{"formula": "barium titanium tin oxide Ba2TiSnO6", "sg": "Fm-3m, #225", "xc": "RPBE", "formation energy [eV per atom]": -2.4}